At the r2SCAN ΔSCF on r2SCAN+rVV10 geometries level, a surface Ga atom (bonded to 5 O; 1.7 Å below the adsorbate-free surface's top heavy atom) beside reacted GaMe3 (split into C2H6Ga (on O) and CH3 (on Ga)) on bare β-Ga2O3(010) (coverage 0.73 per nm²) (remark: its lab check passed, but had no case like this; the surface is metastable, as it has a lower form; other products may be lower) shows a ΔE$_B$(Ga 2p3/2) relative to the substrate line of 0.35 eV, a Ga 2p3/2 CLS in the initial-state approximation, relative to the substrate peak of 0.38 eV and a final-state (screening) contribution to the Ga 2p3/2 binding energy shift from the substrate line of -0.03 eV.